DFT results

Task: estimate the r2SCAN+U with independent particles and HSE06's gap, where absorption reaches 1 per μm result for K₂Fe₄O₇ (No. 162) (gap: HSE06, wavelength: 248, thickness: 500) (remark: by direct transitions alone, 0.52 eV above the indirect gap).
Answer: photon energy at which the absorption coefficient reaches 1 μm⁻¹ 3.80 eV